DFT results

MgCdSiS4 (space group I-4), (100) surface by r2SCAN+rVV10 -> surface formation energy 0.57 J/m²